Simulation summary

Task: estimate the r²SCAN with semicore states result for an O atom (bonded to 1 In, 1 Ga and 1 Zn at 1.81 to 2.18 Å) in non-crystalline InGaZnO4 formed by cooling at 3 kelvin per picosecond (pristine, quenched model 2) (remark: such values missed their lab check; a learned potential made the glass; the sign means little, as η is near 1).
Answer: electric quadrupole coupling constant C_Q of the O-17 nucleus 3.18 MHz

Task: estimate the optB88-vdW//r²SCAN+rVV10 result for RuO4 adsorbed on a full inhibitor layer of HCOOH (bound by HCOOH + OH* → CHO2* + H2O; 1.4 per nm²) on methylated a-SiO2 slab modeling SiOCH, bearing 2.8 Si-CH3 groups and 1.4 OH groups per nm² (A = 1.45 nm² per cell) (remark: not checked against measurements; one patch of a glass that a learned potential made; the slab may have a lower form).
Answer: molecular E_ads, negative for exothermic adsorption -0.62 eV